Relaxed structures from a DFT study of amorphous Ti36Si24C40; melt-quenched

They can include metastable forms, forms that only their symmetry keeps from distorting, and reference structures, such as a clean host or a free molecule. Many lattices were held, and may come from another functional. Learned potentials proposed many of the starting structures, and made any amorphous part.

A cell of the glass (56 C, 34 Si and 50 Ti atoms), relaxed in PBEsol with its volume free:
140
Lattice="11.7866 0 0 0 11.7866 0 0 0 11.7866" pbc="T T T"
C 3.628 1.004 0.06
C 6.866 7.262 0.132
Ti 8.055 2.698 0.157
Ti 8.22 5.498 0.233
C 0.387 5.251 0.278
Ti 1.431 7.194 0.638
Ti 6.117 9.226 0.756
C 9.87 6.99 0.938
Ti 10.79 9.144 0.852
Si 3.455 5.087 1.019
Ti 8.615 11.538 1.002
Si 0.562 1.397 1.228
C 4.034 9.502 1.231
C 1.399 4.917 1.299
C 6.479 11.25 1.267
C 9.673 3.936 1.383
C 8.399 9.666 1.645
Si 10.129 2.155 1.791
Ti 3.988 7.512 1.828
Ti 8.117 7.708 1.835
Ti 1.942 9.765 1.902
C 8.392 1.585 2.029
Ti 5.928 4.611 2.028
Ti 11.062 5.475 2.028
Si 4.748 11.017 1.966
Ti 3.079 1.311 2.059
C 4.852 2.768 2.076
Ti 6.457 1.278 2.265
C 7.655 5.701 2.269
C 10.212 7.464 2.277
Si 1.448 3.316 2.478
C 4.069 5.546 2.677
C 2.101 7.829 2.684
C 11.724 9.9 2.705
Si 11.156 11.701 2.69
Si 8.621 4.224 2.873
C 4.686 1.925 3.184
Ti 2.019 5.805 3.217
C 2.596 11.533 3.226
Si 6.047 8.134 3.316
Ti 9.717 9.709 3.263
Ti 7.047 10.475 3.335
Ti 0.133 7.87 3.471
C 9.566 7.617 3.579
Ti 8.846 0.827 3.943
Ti 3.972 3.704 3.912
Si 7.238 6.122 4.044
Si 1.216 1.045 4.101
C 2.625 10.525 4.142
Si 10.901 2.335 4.191
C 0.091 5.716 4.207
Ti 4.537 0.305 4.303
C 6.728 0.593 4.278
C 5.989 4.693 4.348
Si 2.476 8.723 4.425
Ti 4.543 6.32 4.564
Ti 0.271 10.469 4.835
Ti 9.711 5.962 4.905
Ti 1.14 3.724 4.959
C 8.631 10.545 4.971
C 7.113 1.589 5.209
Ti 7.706 3.685 5.164
C 2.783 5.2 5.177
Ti 8.208 8.381 5.172
Si 5.437 9.498 5.183
C 4.001 8.274 5.344
C 0.861 8.49 5.339
C 9.904 9.925 5.307
C 11.536 5.199 5.534
C 5.508 4.118 5.553
Si 2.876 1.76 5.715
Si 10.437 3.761 6.046
Ti 1.206 6.533 6.04
Ti 6.915 11.421 6.212
C 9.442 7.19 6.424
Si 8.749 1.72 6.453
Si 3.802 4.37 6.525
Ti 0.236 1.4 6.633
Ti 11.086 8.648 6.723
Ti 5.849 2.522 6.845
Si 4.427 0.339 6.864
Ti 9.715 11.193 6.917
C 0.086 10.972 6.992
Si 4.007 8.206 7.154
Si 6.582 8.526 7.246
Si 8.286 4.907 7.285
C 8.809 7.986 7.357
Ti 2.145 11.194 7.386
C 7.847 3.057 7.56
Si 0.681 3.969 7.595
C 10.098 1.27 7.752
C 0.336 7.287 7.874
Si 4.569 6.161 8.023
C 2.979 9.395 8.018
Ti 3.086 2.436 8.103
C 11.423 10.185 8.13
Ti 10.241 6.331 8.173
C 1.49 1.088 8.474
Ti 10.026 3.234 8.53
Si 7.745 10.388 8.503
Si 6.773 6.363 8.605
Ti 5 10.144 8.631
C 6.407 11.774 8.62
C 9.156 8.134 8.706
Ti 8.107 1.161 8.875
C 5.153 2.941 8.864
Si 1.027 5.928 8.885
Ti 11.47 0.294 9.08
Si 5.003 1.142 9.179
Ti 1.241 8.776 9.203
C 2.927 10.153 9.222
Si 4.126 4.331 9.48
Si 0.945 2.55 9.579
Ti 6.853 3.904 9.555
C 8.404 8.982 9.621
Si 3.052 6.885 9.827
Ti 10.409 9.498 9.792
Ti 2.714 0.233 9.989
C 11.05 2.119 10.096
C 9.706 5.058 10.113
Si 6.856 8.203 10.285
C 8.894 3.943 10.42
C 5.59 9.554 10.534
C 8.198 0.811 10.88
Ti 2.05 4.676 10.884
Ti 6.425 11.54 10.921
C 4.703 0.772 10.992
Ti 5.445 6.039 11.012
Ti 10.942 6.52 11.009
C 0.105 8.378 11.013
Si 10.012 1.015 11.096
Ti 3.536 9.051 11.077
C 10.65 11.039 11.259
Ti 10.775 3.681 11.443
Si 0.76 11.112 11.48
Si 2.257 2.294 11.582
C 1.179 9.187 11.617
Ti 4.84 2.956 11.733
C 6.495 4.235 11.723
C 3.373 6.731 11.707

A cell of the glass (56 C, 34 Si and 50 Ti atoms), relaxed in PBEsol with its volume free:
140
Lattice="11.7518 0 0 0 11.7518 0 0 0 11.7518" pbc="T T T"
C 9.193 3.237 0.127
Ti 11.014 4.336 0.142
Ti 2.293 3.895 0.181
C 4.213 5.136 0.181
C 1.17 8.622 0.217
Ti 5.702 9.472 0.188
Ti 4.741 0.608 0.326
C 9.95 9.005 0.275
Si 5.959 4.258 0.527
Ti 1.608 0.735 0.616
C 0.35 2.574 0.587
C 6.165 2.37 0.678
C 3.386 2.167 0.805
C 9.122 2.148 1.141
C 11.35 11.711 1.101
C 9.951 5.841 1.244
Si 6.843 6.843 1.279
C 3.213 11.068 1.265
C 1.044 7.75 1.385
Si 7.486 1.239 1.493
Si 10.133 10.367 1.542
C 4.598 10.621 1.508
Si 1.231 5.859 1.663
Si 7.824 10.521 1.741
C 1.034 2.728 1.808
Ti 2.822 9.059 1.903
Ti 9.214 7.66 2.055
Ti 8.923 3.982 2.178
Ti 3.743 5.445 2.232
C 2.341 11.333 2.343
Ti 10.911 1.867 2.363
C 4.939 9.538 2.396
Si 4.998 7.62 2.574
Ti 5.693 2.546 2.692
Ti 2.893 2.33 2.758
Si 10.82 5.722 2.906
Ti 0.489 11.016 3.044
Si 0.367 8.252 3.115
C 10.69 9.477 3.138
Ti 5.912 11.384 3.105
C 4.452 1.077 3.349
C 5.406 4.533 3.326
C 10.445 3.754 3.527
C 4.212 3.811 3.557
Si 7.359 9.183 3.743
Ti 0.841 4.048 3.773
C 2.907 4.207 3.945
Si 7.155 4.327 4.024
C 11.25 0.691 4.139
Si 7.774 1.595 4.086
Si 7.693 6.75 4.102
Ti 9.464 11.187 4.082
Si 2.474 6.15 4.322
Si 1.153 1.562 4.488
Si 2.316 9.009 4.465
Ti 3.134 11.649 4.457
Ti 9.82 8.135 4.624
Ti 4.874 9.175 4.577
Ti 5.165 6.037 4.815
Si 5.305 1.337 5.114
Ti 9.751 5.059 5.095
C 8.437 9.711 5.14
C 1.492 10.565 5.095
Ti 10.536 2.414 5.239
C 5.095 11.135 5.206
Si 0.241 6.399 5.38
C 8.77 0.97 5.615
C 0.839 3.006 5.681
Ti 7.122 11.252 5.71
C 8.695 6.797 5.83
Ti 0.226 9.172 5.929
C 4.976 7.614 6.019
Ti 2.871 3.704 6.101
Si 10.996 11.645 6.054
Si 6.793 4.537 6.317
Ti 7.094 8.306 6.263
C 4.896 4.517 6.418
C 1.045 11.073 6.366
Ti 2.765 7.56 6.53
C 9.873 3.904 6.79
C 9.215 7.728 6.817
Si 3.517 1.186 6.86
Ti 8.276 2.541 6.949
C 8.507 0.455 6.986
Ti 1.049 1.363 7.056
Ti 9.102 9.983 7.053
Ti 0.183 4.356 7.229
C 4.718 8.354 7.181
Ti 4.862 10.547 7.323
C 1.118 8.363 7.504
C 6.904 10.135 7.463
Ti 5.418 2.72 7.631
Ti 8.685 5.752 7.611
Ti 5.298 6.266 7.604
C 10.33 2.833 7.663
C 4.157 4.43 7.692
C 4.969 0.763 7.962
Si 2.6 5.462 7.991
Ti 10.858 7.925 8.256
C 10.699 10.171 8.273
Ti 10.083 0.722 8.416
Ti 1.272 10.366 8.468
Ti 7.088 0.332 8.555
C 7.169 2.481 8.757
Si 1.774 3.005 8.809
Si 1.827 7.886 9.105
Ti 4.294 8.331 9.216
Si 6.829 9.433 9.189
C 3.928 10.398 9.278
Si 11.097 3.191 9.422
Si 7.037 5.876 9.44
C 11.324 9.697 9.44
Ti 3.282 0.704 9.509
C 6.326 3.341 9.479
Si 8.646 7.627 9.485
Si 0.583 0.931 9.571
Si 10.176 5.61 9.646
Si 0.786 5.807 9.64
C 5.327 6.548 9.603
Ti 4.58 4.469 9.856
Ti 9.405 10.008 10.037
C 8.86 0.431 10.128
C 3.022 3.032 10.134
C 6.142 10.945 10.321
C 4.694 11.016 10.38
C 1.613 11.42 10.421
C 6.696 4.297 10.513
Ti 7.684 2.295 10.851
Ti 2.899 9.975 11.095
C 3.267 2.038 11.182
Ti 0.091 10.258 11.313
Si 7.609 11.492 11.297
Ti 10.528 1.505 11.37
Si 5.081 6.786 11.399
Ti 8.383 5.312 11.549
C 0.934 5.478 11.474
Ti 2.443 6.963 11.472
C 4.045 8.296 11.545
Ti 11.164 7.256 11.63
Si 8.162 8.438 11.659
